r2SCAN + one-dimensional multiphonon theory with HSE06 coupling gives the Zn_Si defect in β-trisilicon tetranitride (overall spin moment 1 μB when the defect charge is -1, 0 μB when it is -2) (remark: from an extrapolated curve; near or past the s-wave limit, so it only shows fast capture; such values missed their lab check badly, and real capture can be far faster) a direct non-radiative multiphonon capture cross-section for holes at room temperature, defect initially in charge state -2 of 4.2e-14 cm².

DD-r2SCAN + one-dimensional multiphonon theory with HSE06 coupling predicts that B on Hf's site in monoclinic HfO2 (P21/c) (net spin 1 μB at charge 0 and 0 μB at charge -1) (remark: it has rearranged away from the named sites; the host also self-traps holes; from an extrapolated curve; near or past the s-wave limit, so it only shows fast capture; such values missed their lab check badly, and real capture can be far faster) has a direct non-radiative multiphonon capture cross-section for holes at room temperature, defect initially in charge state -1 of 2.5e-13 cm².

HSE06 + one-dimensional multiphonon theory predicts that the Nᵢ defect in 4H-carborundum (P6₃mc) (spin magnetic moments of 1 and 0 μB in charge states 0 and -1, respectively, metastable in charge state 0) (remark: the carrier changes its orbital on the way; other routes probably dominate; depends on where the coupling is taken; such values missed their lab check badly, and real capture can be far faster) has a direct non-radiative multiphonon capture cross-section for holes at room temperature, defect initially in charge state -1 of 1.5e-17 cm², a direct non-radiative multiphonon capture cross-section for holes at 150 K, defect initially in charge state -1 of 2.2e-17 cm², a direct non-radiative multiphonon capture cross-section for holes at 450 K, defect initially in charge state -1 of 1.7e-17 cm², a direct multiphonon hole capture coefficient at room temperature for the defect in charge state -1 of 1.4e-10 cm³/s and an apparent activation energy Eσ for hole capture at charge -1, from the cross-section near 300 K of 0.00 eV.

DD-r2SCAN + one-dimensional multiphonon theory with HSE06 coupling predicts that Zn_Si–Pt_Si in diamond cubic elemental silicon (Fd3̄m) (overall spin moment 0 μB when the defect charge is 0, 1 μB when it is -1) (remark: from an extrapolated curve; such values missed their lab check badly, and real capture can be far faster) has a direct NMP electron capture cross section, 300 K, charge state 0 of 1.3e-15 cm².